First-principles data

compound & space group & theory & result \\
\hline
tetragonal Co$_{2}$NiSe$_{5}$Zn$_{2}$ & No. 115 & r²SCAN & misfit strain for the best symmetry-preserving match to Fe(001) 3.1 %; minimum matching area on Fe(001) within 2% lattice mismatch 140 Å²; strain ε at the optimal simple lattice match with Fe(001) 3.1 % \\
K2NiF4-type MnO$_{4}$Sr$_{2}$ & - & r²SCAN & misfit strain for the best symmetry-preserving match to Fe(001) 7.2 %; minimum matching area on Fe(001) within 2% lattice mismatch 74 Å²; misfit strain for the best simple symmetry-preserving match to Fe(001) 7.2 %; strain ε at the optimal simple lattice match with Fe(001) 7.2 % \\
tetragonal lithium manganese dioxide & - & r2SCAN+U & misfit strain for the best symmetry-preserving match to Fe(001) 1.4 % \\
tetragonal HMnPrSi & No. 129 & r²SCAN & misfit strain for the best symmetry-preserving match to Fe(001) 0.8 %; minimum matching area on Fe(001) within 2% lattice mismatch 16 Å²; misfit strain for the best simple symmetry-preserving match to Fe(001) 0.8 %; strain ε at the optimal simple lattice match with Fe(001) 0.8 % \\
tetragonal Al$_{5}$Co$_{4}$Mn$_{6}$ & No. 139 & r²SCAN & misfit strain for the best symmetry-preserving match to Fe(001) 2.0 %; minimum matching area on Fe(001) within 2% lattice mismatch 131 Å²; strain ε at the optimal simple lattice match with Fe(001) 2.0 % \\